## Ba4SrMn2O9 in P321
r2SCAN+U and HSE06 results
elastic stiffness constant C<sub>11</sub>: 152 GPa
elastic stiffness constant C<sub>12</sub>: 64.7 GPa
elastic stiffness constant C<sub>13</sub>: 47.4 GPa
elastic stiffness constant C<sub>33</sub>: 227 GPa
elastic stiffness constant C<sub>44</sub>: 39.4 GPa
elastic stiffness constant C<sub>14</sub>: 0.1 GPa

## NaMnF4 in P21/c
r2SCAN+U results
mass-specific isochoric heat capacity at 298 K: 0.819 J/g·K

## Mg<sub>3</sub>TeSe<sub>2</sub> in Cc
r2SCAN+rVV10 results
phonon free energy at 50 K: 33 meV per atom
phonon free energy at 100 K: 28 meV per atom
phonon free energy at 200 K: 8 meV per atom
phonon free energy at 298 K: -22 meV per atom
phonon free energy at 600 K: -157 meV per atom
phonon free energy at 1000 K: -396 meV per atom

## FeZrCl6 in C2/c
r2SCAN+U+rVV10 results
theoretical E<sub>g</sub>: 2.74 eV